Simulation summary

At the PBEsol+DMFT level, a titanium-for-potassium substitution in perovskite KTaO3 (1 in 8) shows a largest screened d-shell local moment in the paramagnetic phase of 1.706 μB and a largest instantaneous d-shell magnetic moment of 1.918 μB.
At the PBEsol+DMFT level, CoPd3 (space group I4/mmm) shows a largest screened d-shell local moment in the paramagnetic phase of 1.911 μB and a largest instantaneous d-shell magnetic moment of 2.006 μB.
At the PBEsol+DMFT level, Pt substituting for Ni (site 2 of 2) in Ni3V2O8 (space group Cmce) (1 in 6) shows a largest screened d-shell local moment in the paramagnetic phase of 1.846 μB and a largest instantaneous d-shell magnetic moment of 1.894 μB.
According to PBEsol+DMFT, the TaRu2In (110) surface (space group P4/mmm, no. 123) (4.5 Å film) has a largest screened d-shell local moment in the paramagnetic phase of 0.180 μB, a largest instantaneous d-shell magnetic moment of 1.523 μB and an effective mass enhancement of 1.174.
According to PBEsol+DMFT, CaCo2Si2N (space group I4/mmm, no. 139) has a largest screened d-shell local moment in the paramagnetic phase of 0.133 μB and a largest instantaneous d-shell magnetic moment of 1.339 μB.
According to PBEsol+DMFT, neutral phosphorus on the copper site in Sr2CoCuP2 (space group P-6m2, no. 187) (24-atom cell) has a largest screened d-shell local moment in the paramagnetic phase of 0.827 μB and a largest instantaneous d-shell magnetic moment of 1.522 μB.
At the PBEsol+DMFT level, YMn3AlGa3O12 (space group R-3, no. 148) (remark: not the ground state) shows a largest screened d-shell local moment in the paramagnetic phase of 3.957 μB and a largest instantaneous d-shell magnetic moment of 4.034 μB.
According to PBEsol+DMFT, a silicon-for-germanium substitution (site 4 of 4) in ZrMn6GaGe5 (space group P-6m2, no. 187) (1 in 15) has a largest screened d-shell local moment in the paramagnetic phase of 1.963 μB and a largest instantaneous d-shell magnetic moment of 2.641 μB.
According to PBEsol+DMFT, the TiPdSi (010) surface (space group Pnma, no. 62) (5.6 Å film) has a largest screened d-shell local moment in the paramagnetic phase of 0.364 μB, a largest instantaneous d-shell magnetic moment of 1.684 μB and an effective mass enhancement of 1.230.
According to PBEsol+DMFT, a tellurium-for-selenium substitution in CuSeO4 (space group C2/c, no. 15) (1 in 6) has a largest screened d-shell local moment in the paramagnetic phase of 0.856 μB and a largest instantaneous d-shell magnetic moment of 0.940 μB.
At the PBEsol+DMFT level, CrAg7 (space group Fm-3m) shows a largest screened d-shell local moment in the paramagnetic phase of 4.627 μB and a largest instantaneous d-shell magnetic moment of 4.670 μB.
According to PBEsol+DMFT, Ru substituting for W in ZnWO4 (space group P2/c) (1 in 4) has a largest screened d-shell local moment in the paramagnetic phase of 1.473 μB and a largest instantaneous d-shell magnetic moment of 2.074 μB.
At the PBEsol+DMFT level, the Fe7Ga3 (100) surface (space group C2/m, no. 12) (12.7 Å film) shows a largest screened d-shell local moment in the paramagnetic phase of 2.440 μB and a largest instantaneous d-shell magnetic moment of 2.687 μB.
According to PBEsol+DMFT, inverse Heusler Mn2CoGe (space group F-43m, no. 216) has a largest screened d-shell local moment in the paramagnetic phase of 2.796 μB and a largest instantaneous d-shell magnetic moment of 3.114 μB.
At the PBEsol+DMFT level, Mg2TiIn3S8 (space group R-3m, no. 166) shows a largest screened d-shell local moment in the paramagnetic phase of 0.967 μB and a largest instantaneous d-shell magnetic moment of 1.490 μB.
According to PBEsol+DMFT, MnAlTe4 (space group P2/m, no. 10) has a largest screened d-shell local moment in the paramagnetic phase of 3.240 μB and a largest instantaneous d-shell magnetic moment of 3.446 μB.
At the PBEsol+DMFT level, a neutral missing tellurium atom (3-fold site) in CsMnTe2 (space group P-1, no. 2) (32-atom cell) shows a largest screened d-shell local moment in the paramagnetic phase of 4.749 μB and a largest instantaneous d-shell magnetic moment of 4.775 μB.
According to PBEsol+DMFT, the HfTi2O (100) surface (space group Cmmm, no. 65) (6.9 Å film) has a largest screened d-shell local moment in the paramagnetic phase of 0.322 μB, a largest instantaneous d-shell magnetic moment of 1.614 μB and an effective mass enhancement of 1.256.
At the PBEsol+DMFT level, RbK2Mn2F7 (space group I4/mmm, no. 139) (remark: not the ground state) shows a largest screened d-shell local moment in the paramagnetic phase of 4.910 μB and a largest instantaneous d-shell magnetic moment of 4.919 μB.
According to PBEsol+DMFT, a copper-for-titanium substitution in geikielite (MgTiO3) (space group R-3, no. 148) (1 in 14) has a largest screened d-shell local moment in the paramagnetic phase of 0.516 μB and a largest instantaneous d-shell magnetic moment of 0.994 μB.
According to PBEsol+DMFT, a zinc-for-cobalt substitution in Heusler FeCo2Ga (12.5% Zn) has a largest screened d-shell local moment in the paramagnetic phase of 2.478 μB and a largest instantaneous d-shell magnetic moment of 2.699 μB.
At the PBEsol+DMFT level, a neutral Zn-on-Sn antisite in Nb4ZnSnC2 (space group P-6m2) (32-atom cell) shows a largest screened d-shell local moment in the paramagnetic phase of 0.091 μB and a largest instantaneous d-shell magnetic moment of 1.714 μB.
At the PBEsol+DMFT level, a copper-for-iron substitution in full-Heusler FeCo2Ge (1 in 8) shows a largest screened d-shell local moment in the paramagnetic phase of 2.612 μB and a largest instantaneous d-shell magnetic moment of 2.795 μB.
According to PBEsol+DMFT, a (100)-oriented slab of Ir8Rh (about 8 Å thick ({110} on the underlying cubic axes)) has a largest screened d-shell local moment in the paramagnetic phase of 0.094 μB, a largest instantaneous d-shell magnetic moment of 1.280 μB and an effective mass enhancement of 1.019.